Calculated properties

compound & symmetry & case & functional & calculated direct band gap [eV] \\
\hline
Ac₂S₂Te(101̄1) surface & P3̄m1 & film 11.1 angstroms in thickness & rev-vdW-DF2 & 0.826 \\
Cs₂NH₅(010) surface & Cm & film 8.8 angstroms in thickness & sX-LDA & 3.048 \\